## NiBiSbO6 in P42nm, tetragonal
r2SCAN+U shifted to the HSE06 gap results
refractive index at 589 nm (E ⊥ c): 2.51
nc(589 nm): 2.48

## ordered Tl2Te0.5Se0.5 in P21/m, monoclinic
r2SCAN+rVV10 shifted to the HSE06 gap results
n(589 nm) for E ⊥ bc: 4.32
refractive index n along [010] at λ = 589 nm: 4.92
nc(589 nm): 5.08

## LiAcOS in P4/nmm
r2SCAN shifted to the HSE06 gap results
refractive index at 589 nm (E ⊥ c): 2.19
nc(589 nm): 2.16

## KTmMgBr6 in P-31c
r2SCAN+rVV10 shifted to the HSE06 gap results
refractive index at 589 nm (E ⊥ c): 1.80
nc(589 nm): 1.78